Computed values

Within MACE-MPA-0+D3(BJ) (machine-learned potential), ordered Ga0.2Al0.8As (100) (space group I-4) (slab thickness = 4.5 Å) is found to have a surface energy of 1.33 J/m2.

Ca4Sb2Se (space group P-6m2) was studied in HSE06, where its computed band gap equals 1.75 eV.

Within r²SCAN+D3(BJ), the (001) surface of monoclinic HfO2 (space group P21/c) (7.9 Å film) is found to have an electron affinity of 2.78 eV. Experiment gives HfO2 (phase not stated) an electron affinity of 2.7 eV.

A sheet of ZrPtSe2Te2 (space group Pm) (N = 2 layers) was studied in PBE+D3(BJ), where its mean distance to the nearest neighbour equals 2.616 Å, its height between the outermost atoms equals 9.432 Å and its mean spacing of the layers equals 5.927 Å.

Within r2SCAN, GeSiCSn (space group R3m) (remark: doubtful: it includes the strain energy of another functional's geometry) is found to have an energy of formation of 0.35 eV/atom.

W2MoS4Se2 (space group Cm) was studied in PBE, where its hole mass (harmonic mean over directions) equals 0.705 m_e.

A (111) slab of vacancy-ordered double perovskite potassium hexabromoplatinate(IV) (slab thickness = 17.3 Å) was studied in PBE, where its computed smallest direct gap equals 1.287 eV.

Within r2SCAN, a (001) slab of platinum palladium silicide PtPdSi2 (space group P21/m) (slab thickness = 18.2 Å) is found to have a density of states within about 0.2 eV of the Fermi level of 0.335 states/eV per atom.

Within r²SCAN+D3(BJ), a neutral missing W atom (VW) (site 2 of 3) in niobium tungsten sulfide NbW3S8 (space group Pmm2) (24 atoms/cell) is found to have a density of states within about 0.4 eV of the Fermi level of 0.510 states/eV per atom.

A sheet of ordered Zr0.5Ti0.5Te2 was studied in PBE, where its lattice constant a equals 3.884 Å, its lattice constant b equals 6.746 Å, its mean distance to the nearest neighbour equals 2.822 Å, its height between the outermost atoms equals 3.576 Å and its mean distance from Te to its 3 nearest neighbours equals 2.852 Å.

A (11-20) film of InGaPAs (about 8 Å thick (on the ordered crystal's own axes), with N for the outermost As) was studied in r²SCAN+rVV10, where its ionization energy equals 5.40 eV.

Within vdW-DF-cx, a F-on-O substitution (FO) (site 8 of 10) in ordered Ta1.5Nb0.5O5 (space group Pm) (10% F-doped) (remark: doubtful) is found to have a net spin moment of the cell of 0.428 μB and a largest spin moment on one atom of 0.320 μB.

Within r²SCAN+rVV10, a (001) slab of Fe (iron) (space group Fm-3m) (slab thickness = 3.4 Å) (remark: doubtful: it includes the strain energy of another functional's geometry) is found to have a surface energy of 3.81 J/m2. When Fe (phase not stated) is measured, the mean surface energy is 2.1 J/m² (generally measured just below melting point).

Within r2SCAN, a neutral missing F atom (VF) in rubidium silver fluoride RbAgF3 (space group Pm-3m) (35 atoms/cell) is found to have a density of states within about 0.4 eV of the Fermi level of 0.258 states/eV per atom.

Within PBEsol, the zinc nickel oxide ZnNi3O4 (space group Pm-3m) (remark: not the ground state) is found to have a computed band gap of 0.00 eV.

Within revPBE+D3, a neutral missing K atom (VK) in ordered KMg0.5Zn0.5F3 (space group Fm-3m) (30 atoms/cell) (remark: doubtful) is found to have a net spin moment of the cell of 1 μB and a largest spin moment on one atom of 0.068 μB.

Within PBEsol, a (11-20) slab of Pt-Ag-Cu compound PtAg3Cu4 (space group R3m) (slab thickness = 5.4 Å) is found to have a work function of 4.47 eV.

Within PBE, a neutral missing As atom (VAs) in Mg2AsH (space group P4/mmm) (32-atom simulation cell, with respect to the elemental phases) (remark: doubtful: it includes the strain energy of another functional's geometry) is found to have a defect formation energy of 3.31 eV.

A (110) slab of Li-Pd-Ga compound Li2PdGa (space group F-43m) (slab thickness = 6.4 Å) was studied in PBEsol, where its density of states within about 0.2 eV of the Fermi level equals 0.501 states/eV per atom.

Within PBE, a neutral N vacancy (site 3 of 8) in GeSi5N8 (space group Pm) (28-atom cell) (remark: doubtful) is found to have a net spin moment of the cell of 0.499 μB and a largest spin moment on one atom of 0.074 μB.

Within LDA, CaCo2As2 (space group I4/mmm) is found to have a net moment of 0.25 μB/atom.

A (11-20) slab of yttrium scandium aluminum oxide Y2ScAlO6 (space group R-3) (slab thickness = 8.2 Å) was studied in PBEsol, where its electron affinity equals 2.38 eV.

The (0001) surface of Mn3Ir (space group P63/mmc) (4.0 Å film) was studied in PET-OMat-S (machine-learned potential), where its surface energy equals 2.37 J/m2.

Within PBEsol, the (111) surface of fluorite-type PtSn2 (space group Fm-3m) (7.4 Å film) is found to have a density of states within about 0.2 eV of the Fermi level of 0.508 states/eV per atom.